the Bethe-Salpeter equation (on r²SCAN's bands, from G0W0's gap) gives RbAs2F7 (#5) (gap: G0W0) a theoretical photon energy of the first bright exciton (counted from G0W0's gap) of 6.79 eV. r²SCAN+rVV10 gives RbKWO4 (#12) a net moment of 0.00 μB/atom. DFT (r2SCAN) gives Rb4Na2(O2)3 (#71) a theoretical band gap of 2.26 eV. DFT (r2SCAN) predicts that LaB2C6 (Pmmm) has a density of 3.78 g/cm³, a cohesive energy of 7.05 eV/atom and a states at Fermi level of 0.207 per eV per atom. strained cells' levels (r²SCAN, without spin-orbit coupling) predicts that Al2GeI2 (#119) (temperature: 300, bands: hse06, carriers: holes, doping: 19) has a holes' deformation potential of 3.4 eV. DFT (r2SCAN) gives zinc blende MnSe (#216) a net moment of 0.00 μB/atom. DFT-PBEsol gives YNi2Si2 (#139) a resistivity at 300 K of a square wire 8 nm wide of 18.9 μΩ cm. DFT (r2SCAN) gives TcMnAs (P-62m) an energy of formation of -0.30 eV/atom. r²SCAN+rVV10 gives Zr2SnSb3 (#26) a density of 7.74 g/cm³, an energy above competing phases of -8 meV/atom, a cohesive energy of 4.61 eV/atom and a states at Fermi level of 0.29 per eV per atom. DFT (r2SCAN) predicts that Nb12SnGe2Te (#202) has a density of 8.80 g/cm³, an energy above competing phases of 44 meV/atom, a cohesive energy of 5.94 eV/atom and a states at Fermi level of 1.07 per eV per atom. hybrid DFT (HSE06) gives Na5(HPO4)(PO4) (#8) a theoretical least direct gap of 5.63 eV. r²SCAN+rVV10 gives BaCu2Sb2 (I4/mmm) an energy of formation of -0.52 eV/atom. DFT-PBEsol predicts that NdPtSb (#186) (remark: 4f moments left out) has a net moment of 0.00 μB/atom. DFT (r2SCAN) gives MgHCl (#62) a density of 1.98 g/cm³, an energy above competing phases of 49 meV/atom and a cohesive energy of 2.95 eV/atom. DFT-PBEsol gives LaIrC (#131) a resistivity at 300 K of a square wire 8 nm wide of 14.9 μΩ cm. DFT (r2SCAN) predicts that SmInO3 (#185) has an energy of formation of -2.81 eV/atom.